Simulation summary

* HfAuZn (space group P-6m2): PBEsol bulk resistivity at room temperature 24.8 μΩ·cm